{"formula": "Ag4Bi3SbO4S4", "sg": "I4mm", "xc": "DFT (PBEsol)", "volume [Å³/atom]": 17.1}
{"formula": "HfS3", "sg": "P21/m", "case": "+0.5% uniaxial strain along [010]", "xc": "HSE06+D3", "volume [Å³/atom]": 20.6}
{"formula": "YAP (yttrium orthoaluminate)", "xc": "BLYP", "calculated smallest direct gap [eV]": 5.691}
{"formula": "TaRuCo2", "sg": "P4/mmm", "case": "+2.4% uniaxial strain along [100]", "xc": "PET-OMAD-S (machine-learned potential)", "volume [Å³/atom]": 12.6}
{"formula": "Sn3Zn3SeTe5", "sg": "P2/m", "case": "on the lattice of Pb3Zn3SeTe5", "xc": "r2SCAN meta-GGA", "density of states within about 0.4 eV of the Fermi level [states/eV per atom]": 0.226}
{"formula": "ScRhGe", "sg": "P-62m", "case": "+1.6% uniaxial strain along [11-20]", "xc": "vdW-DF2", "density of states within about 0.2 eV of the Fermi level [states/eV per atom]": 0.433}
{"formula": "SrCo2NiF8", "sg": "P2/m", "xc": "DFT (PBEsol)", "remark": "not the ground state", "elastic Debye temperature [K]": 349.5}
{"formula": "Ge2W", "sg": "I4/mmm", "xc": "DFT (PBEsol)", "density of states within about 0.2 eV of the Fermi level [states/eV per atom]": 0.282, "mean Fermi velocity [10⁵ m/s]": 4.660}
{"formula": "Pt2Co3Si4", "sg": "P3m1", "xc": "PET-OMat-S (machine-learned potential)", "bulk modulus [GPa]": 171}
{"formula": "Ti4Cr3C2N5", "sg": "R3m", "case": "on the lattice of Hf4Cr3C2N5", "xc": "DFT (PBEsol)", "calculated band gap [eV]": 0.00}
{"formula": "Mg2HgO3", "sg": "P2/m", "case": "on the lattice of Mg2CdO3", "xc": "DFT (PBEsol)", "density of states within about 0.4 eV of the Fermi level [states/eV per atom]": 0.127}
{"formula": "FePd2", "sg": "Pnma", "xc": "EAM (force field)", "bulk modulus [GPa]": 193}